Computed values

Nb3Al2C (P4132), point defect P_C, sublattice concentration 1/4 / r2SCAN / lattice constant a: 7.183 Å / mean distance from the doped site to its 6 nearest neighbours: 2.410 Å / change in volume per atom: 3.901 %
ordered In0.5Ga1.5NSb (C2), point defect Sn_Sb, 25% Sn-doped / r2SCAN / lattice constant a: 11.62 Å / lattice constant b: 5.387 Å / lattice constant c: 5.575 Å / mean distance from the doped site to its 4 nearest neighbours: 2.675 Å / change in volume per atom: 0.362 %
TaFePd14 (P4/mmm) / PBEsol / lattice constant a: 5.491 Å / lattice constant c: 7.715 Å
MnRhSi (Pnma), point defect Ir_Rh, sublattice concentration 1/8 / r2SCAN / lattice constant a: 6.096 Å / lattice constant b: 3.826 Å / lattice constant c: 7.175 Å / mean distance from the doped site to its 4 nearest neighbours: 2.378 Å / change in volume per atom: 0.255 %
SnPtGe (F-43m) / r2SCAN / lattice constant a: 6.265 Å
NbSn2 (I4/mmm) / r2SCAN / lattice constant a: 3.657 Å / lattice constant c: 9.305 Å / density: 8.814 g/cm³ / mean distance to the nearest neighbour: 2.984 Å / shortest distance between two atoms: 2.984 Å; vs experimental value: NbSn2 (Fddd): density 8.08 g/cm³
IrIn6 (P4/mmm), point defect Cu_Ir, sublattice concentration 1/4 / r2SCAN / lattice constant a: 4.568 Å / lattice constant c: 8.060 Å / mean distance from the doped site to its 8 nearest neighbours: 2.747 Å / change in volume per atom: -0.275 %
ZrPt2Ag (I4/mmm), point defect Ga_Pt, sublattice concentration 1/16 / r2SCAN / lattice constant a: 4.100 Å / lattice constant c: 8.012 Å / mean distance from the doped site to its 12 nearest neighbours: 2.875 Å / change in volume per atom: 0.258 %